formula  space group  case  functional  remark  ¹⁷O nuclear quadrupole coupling e²Qq/h [MHz]  Voronoi spin population of the atom [electrons]
monoclinic HfO₂  P2₁/c  F-Sn pair (F_O–Sn_Hf), charge 0, spin 1/2, on the O site with 3 Hf at a mean 2.08 Å, about C1 symmetry, nucleus: O with 3 Hf at 2.12 to 2.22 Å and 1 Sn at 2.32 Å, 2.32 Å from the atom with the most spin  r2SCAN on HSE06 geometries  this charge is never the stable one  -0.86  0.065